Computed values

Ni₂PtAl in P4/mmm, No. 123 by r2SCAN meta-GGA => intensity reflection coefficient at 450 nm 62 %, intensity reflection coefficient at 550 nm 65 %, intensity reflection coefficient at 633 nm 65 %, intensity reflection coefficient at 650 nm 66 %
Ca₄Pt₂N in I4/mmm, No. 139 by r2SCAN meta-GGA => intensity reflection coefficient at 450 nm 40 %, intensity reflection coefficient at 550 nm 36 %, intensity reflection coefficient at 633 nm 39 %, intensity reflection coefficient at 650 nm 39 %
C15 NdIr₂ by r2SCAN meta-GGA => intensity reflection coefficient at 450 nm 60 %, intensity reflection coefficient at 550 nm 65 %, intensity reflection coefficient at 633 nm 69 %, intensity reflection coefficient at 650 nm 69 %
In₂GaBi in P2₁/m, No. 11 by r2SCAN+rVV10 => intensity reflection coefficient at 450 nm 83 %, intensity reflection coefficient at 550 nm 84 %, intensity reflection coefficient at 633 nm 84 %, intensity reflection coefficient at 650 nm 84 %
NiRhIr₂ in I4̄m2, No. 119 by r2SCAN meta-GGA => intensity reflection coefficient at 450 nm 75 %, intensity reflection coefficient at 550 nm 76 %, intensity reflection coefficient at 633 nm 76 %, intensity reflection coefficient at 650 nm 77 %
Zr2PN in P63/mmc by r2SCAN meta-GGA => intensity reflection coefficient at 450 nm 51 %, intensity reflection coefficient at 550 nm 50 %, intensity reflection coefficient at 633 nm 55 %, intensity reflection coefficient at 650 nm 55 %
Fe4Al2C in I41/amd by r2SCAN meta-GGA => intensity reflection coefficient at 450 nm 45 %, intensity reflection coefficient at 550 nm 47 %, intensity reflection coefficient at 633 nm 48 %, intensity reflection coefficient at 650 nm 48 %
TiVRu2 in P4/mmm by r2SCAN meta-GGA => intensity reflection coefficient at 450 nm 64 %, intensity reflection coefficient at 550 nm 61 %, intensity reflection coefficient at 633 nm 59 %, intensity reflection coefficient at 650 nm 59 %
SrPdPtAl₅ in Imm2, No. 44 by r2SCAN meta-GGA => intensity reflection coefficient at 450 nm 55 %, intensity reflection coefficient at 550 nm 51 %, intensity reflection coefficient at 633 nm 55 %, intensity reflection coefficient at 650 nm 56 %
BaIrAl₉ in P6₃/mmc, No. 194 by r2SCAN meta-GGA => intensity reflection coefficient at 450 nm 62 %, intensity reflection coefficient at 550 nm 63 %, intensity reflection coefficient at 633 nm 62 %, intensity reflection coefficient at 650 nm 62 %
Sn₅As₄Se in C2/m, No. 12 by r2SCAN meta-GGA => intensity reflection coefficient at 450 nm 71 %, intensity reflection coefficient at 550 nm 72 %, intensity reflection coefficient at 633 nm 67 %, intensity reflection coefficient at 650 nm 65 %
SrAg₂Zn₂ in I4/mmm, No. 139 by r2SCAN meta-GGA => intensity reflection coefficient at 450 nm 77 %, intensity reflection coefficient at 550 nm 79 %, intensity reflection coefficient at 633 nm 79 %, intensity reflection coefficient at 650 nm 79 %
YFeNi₄ in P6̄m2, No. 187 by r2SCAN meta-GGA => intensity reflection coefficient at 450 nm 59 %, intensity reflection coefficient at 550 nm 62 %, intensity reflection coefficient at 633 nm 63 %, intensity reflection coefficient at 650 nm 63 %
Ca₈PdAu₂ in C2/m, No. 12 by r2SCAN meta-GGA => intensity reflection coefficient at 450 nm 48 %, intensity reflection coefficient at 550 nm 62 %, intensity reflection coefficient at 633 nm 63 %, intensity reflection coefficient at 650 nm 63 %
Mo₁₅Se₁₉ in R3̄c, No. 167 by r2SCAN meta-GGA => intensity reflection coefficient at 450 nm 38 %, intensity reflection coefficient at 550 nm 39 %, intensity reflection coefficient at 633 nm 36 %, intensity reflection coefficient at 650 nm 36 %
TiNiZn₃ in Pm3̄m, No. 221 by r2SCAN meta-GGA => intensity reflection coefficient at 450 nm 42 %, intensity reflection coefficient at 550 nm 51 %, intensity reflection coefficient at 633 nm 47 %, intensity reflection coefficient at 650 nm 48 %